First-principles data

[HSE06 on r²SCAN geometries] InGaZnO4 (amorphous, low density, 4.75 g/cm³), O atom (bonded to 2 In and 1 Zn; 3.59 Å from the defect) at an O vacancy holding one H (charge +1; as H on metal; the missing O was bonded to 2 Ga and 1 Zn; nearest metals Zn at 2.0 Å, Ga at 2.5 Å, Ga at 3.3 Å, In at 3.6 Å and In at 3.7 Å) (remark: such values missed their lab check; a learned potential made the glass; includes a lasting rearrangement of the glass): ¹⁷O C_Q = 5.74 MHz